First-principles data

Q: What does PBEsol ΔSCF on r2SCAN+rVV10 geometries give for a C atom (bonded to 3 H and C) of intact adsorbed BuSH on dried amorphous SiO2, with strained, exposed Si and 1.4 free OH per nm² (coverage 0.69 per nm²) (remark: its lab check passed, but had no case like this; one small patch, and a learned potential made the glass; the surface is metastable, as it has a lower form)?
A: The carbon 1s ionisation energy referred to the adsorbate-free surface's vacuum level after calibration against a single measured line is 290.25 eV.